At the AM05 level, Ag3 Si2 (space group R-3m) shows a computed band gap of 0.00 eV.
At the r2SCAN level, Hf3 Sc2 Zn1 (space group P4/mmm) shows a computed band gap of 0.00 eV.